DFT results

Calculations on a surface Ti atom (bonded to 5 N, and to C of the adsorbate; 0.1 Å below the adsorbate-free surface's top heavy atom) beside intact adsorbed MgCp2 on clean TiN(100) surface (coverage 0.86 × 10¹⁴ cm⁻²) with r2SCAN+rVV10 (remark: partly dissociated, with a bond stretched by over 18%) yield a shortest Ti-N bond distance of 2.04 Å, a maximum Ti–N bond length of 2.14 Å and a length of the Ti-C bond to the adsorbed species of 2.73 Å.